DFT results

inward hopping of B at the Ru (10-11) facet, 1.5 B atoms/nm², from its most stable site on the surface to that up to 2.15 Å deep by RPBE + harmonic transition-state theory on rescaled rev-vdW-DF2 geometries and vibrations (remark: not checked against measurements) => log₁₀ rate constant (s⁻¹) at 200 °C -5.7, log₁₀ rate constant (s⁻¹) at 300 °C -2.4, log₁₀ rate constant (s⁻¹) at 400 °C 0.0
inward hopping of C atoms at the TiSi(210) surface with Si/Ti termination, axes b < c < a, 1.0 C atoms/nm², from its most stable site on the surface to that up to 2.15 Å deep by BEEF-vdW + harmonic transition-state theory on rescaled rev-vdW-DF2 geometries and vibrations (remark: not checked against measurements) => log₁₀ rate constant (s⁻¹) at 200 °C 6.7, log₁₀ rate constant (s⁻¹) at 300 °C 7.8, log₁₀ rate constant (s⁻¹) at 400 °C 8.5
inward hopping of H at the Mo (110) facet, the most weakly bound atom of an adsorbed layer of 10.7 H atoms/nm² (6 per cell), with the others left on the surface, from its most stable site on the surface to that up to 2.15 Å deep, no tunneling by r2SCAN+rVV10 + harmonic transition-state theory on rescaled rev-vdW-DF2 geometries and vibrations (remark: not checked against measurements; rough, as the saddle is mainly a motion of other atoms; the saddle leads to a state with another adatom moved) => log₁₀ rate constant (s⁻¹) at 200 °C 0.4, log₁₀ rate constant (s⁻¹) at 300 °C 2.6, log₁₀ rate constant (s⁻¹) at 400 °C 4.2
outward diffusion of B at the Cu(110) surface, 1.8 B atoms/nm², from its most stable site 2.15 to 4.3 Å deep to that up to 2.15 Å deep by r2SCAN+rVV10 + harmonic transition-state theory on rescaled rev-vdW-DF2 geometries and vibrations (remark: not checked against measurements) => log₁₀ rate constant (s⁻¹) at 200 °C 8.7, log₁₀ rate constant (s⁻¹) at 300 °C 9.5, log₁₀ rate constant (s⁻¹) at 400 °C 10.1
N diffusion toward the bulk at the Sc-terminated ScSi(010) surface, axes c < a < b, the most weakly bound atom of an adsorbed layer of 10.3 N atoms/nm² (6 per cell), with the others left on the surface, from its most stable site up to 2.15 Å deep to that 2.15 to 4.3 Å deep by rev-vdW-DF2 + harmonic transition-state theory (remark: not checked against measurements) => log₁₀ rate constant (s⁻¹) at 200 °C -1.4, log₁₀ rate constant (s⁻¹) at 300 °C 1.1, log₁₀ rate constant (s⁻¹) at 400 °C 2.9
out-diffusion of C at the ε-TaN(10-11) surface terminated by N, 1.2 C atoms/nm², from its most stable site up to 2.15 Å deep to that on the surface by rev-vdW-DF2 + harmonic transition-state theory (remark: not checked against measurements; a host atom moved far off its site; metastable, as a structure with a displaced host atom lies lower; rough, as the saddle is mainly a motion of other atoms) => log₁₀ rate constant (s⁻¹) at 200 °C 0.9, log₁₀ rate constant (s⁻¹) at 300 °C 3.0, log₁₀ rate constant (s⁻¹) at 400 °C 4.5